Computed values

r²SCAN+rVV10 with HSE06 band edges gives Fm-3m La(111) on P63/mmc MoS2(0001) (remark: this method failed a lab check: a barrier's change between two metals on one substrate) an electron barrier height of 0.512 eV and a hole barrier height of 0.934 eV.

r²SCAN+rVV10 predicts that face-centered cubic Pd (111) on top of trigonal La₂O₂S (0001), lattice match 2 has a closest atomic contact across the interface of 2.14 Å and an interface dipole of 1.69 eV.

r²SCAN+rVV10 with HSE06 band edges gives a tetragonal CdZnTe₂ (100) [zincblende (110)]/tetragonal GeO₂ (110) stack a valence-band edge of CdZnTe₂ above that of GeO₂ of 3.09 eV and a conduction-band edge of CdZnTe₂ above that of GeO₂ of 0.872 eV.

r²SCAN+rVV10 predicts that γ-Mg₂GeO₄ (110) on top of rhombohedral NaErS₂ (101̄4) has a separation work of 1.28 J m⁻², a closest atomic contact across the interface of 2.01 Å and an interface dipole of -0.649 eV.

r²SCAN+rVV10 predicts that tetragonal ZnSiAs₂ (110) on top of tetragonal CuInS₂ (110) has a separation work of 1.55 J m⁻², a closest atomic contact across the interface of 2.21 Å and an interface dipole of 0.0504 eV.

DFT-r2SCAN gives (Pa,Zr)Ox-inserted amorphous SiO₂/HfO₂ (inserted cations: 75% Pa, 25% Zr) (remark: a learned potential made the glass) a ΔVT of -0.098 V, a change in thickness on adding the layer of 3.12 Å and a formation energy per cation from the crystalline oxide of 0.246 eV.

r²SCAN+rVV10 predicts that R-3m Sb(0001) on P-6m2 TaN(10-11) has a separation work of 2.49 J m⁻², a closest atomic contact across the interface of 2.87 Å and a contact potential difference V_CPD of 0.147 eV.

r²SCAN+rVV10 predicts that monoclinic ZnV₂O₆ (001) on top of cubic Si (110), lattice match 2 has a separation work of 0.851 J m⁻², a closest atomic contact across the interface of 1.73 Å and an interface dipole of -0.0372 eV.

r²SCAN+rVV10 gives WC-type ZrTe (101̄0) on top of rock-salt NbN (100) a separation work of 0.876 J m⁻², a closest atomic contact across the interface of 3.00 Å and a contact potential difference V_CPD of 1.40 eV.

r²SCAN+rVV10 gives B2 YbIn (110) on top of monoclinic Sr₂Ru₃O₁₀ (101̄) a separation work of 4.26 J m⁻², a closest atomic contact across the interface of 2.12 Å and a contact potential difference V_CPD of -2.17 eV.

r²SCAN+rVV10 with HSE06 band edges gives a rock-salt NbN (100) contact to rhombohedral B₆P (101̄1) (remark: this method failed a lab check: a barrier's change between two metals on one substrate) an electron barrier height of 1.49 eV and a hole barrier height of 1.72 eV.

r²SCAN+rVV10 predicts that body-centered cubic Nb (110) on top of low-BaSi₂O₅ (100) has a closest atomic contact across the interface of 2.19 Å and an interface dipole of 3.90 eV.